DFT results

- Fm-3m Ag(100) on Fm-3m BaSe(100): r²SCAN+rVV10 (remark: this method failed a lab check: work of separation) work of separation per unit area 0.74 J m-2
- Zr$_{6}$FeAl$_{2}$/GaN(0001) Schottky junction: r²SCAN with HSE06 band edges (remark: this method failed its lab check) electron barrier height 0.99 eV, hole barrier height 2.16 eV
- tetragonal CdZnTe$_{2}$(112) [zincblende (110)] deposited on B3 AlSb(110): HSE06 (remark: not checked against measurements) E$_{v}$(CdZnTe$_{2}$) - E$_{v}$(AlSb) -0.43 eV, E$_{c}$(CdZnTe$_{2}$) - E$_{c}$(AlSb) -0.45 eV
- orthorhombic TiGe$_{2}$(010)/body-centered cubic Mo(111): r²SCAN+rVV10 work of separation per unit area 3.90 J m-2, shortest nearest-neighbour distance across the interface 2.45 Å, Φ(TiGe$_{2}$) − Φ(Mo) 0.63 eV